DFT results

We ran r2SCAN on Y2AuGa3 (#8) and found that its elastic constant (C11) is 158 GPa, its elastic constant (C12) is 65.3 GPa, its elastic constant (C13) is 39.9 GPa, its elastic constant (C22) is 164 GPa, its elastic constant (C23) is 64.0 GPa and its elastic constant (C33) is 158 GPa. When MoPd4Pt5 (#123) is calculated with r2SCAN, the formation energy is -0.1 eV/atom. We ran r²SCAN+rVV10 on Rb2LiAlSb2 (#72) and found that its electron mass (along c) is 0.48 m_e, its electron mass (along a) is 0.77 m_e and its electron mass (along b) is 1.2 m_e. When Pd8Si (#139) is calculated with r2SCAN, the reflectance (450 nm) is 61 %, the reflectance (550 nm) is 66 %, the reflectance (633 nm) is 68 % and the reflectance (650 nm) is 68 %.